First-principles data

PBEsol ΔSCF on r2SCAN+rVV10 geometries predicts that a Nb atom (bonded to 5 Cl, and to 3 O of the surface) of intact adsorbed NbCl5 on bare, unpassivated (0001) surface of the α polymorph of Al₂O₃ (surface concentration Γ = 0.73 nm⁻²) (remark: not checked against measurements; at best metastable, as a reacted form is lower; less sure, as electrons probably drifted into a level that the hole pulls down; less sure for a transition metal in a compound) has a core-level Nb 3d5/2 binding-energy shift (relative to Nb bonded to 5 Cl in gaseous NbCl5) of -1.67 eV.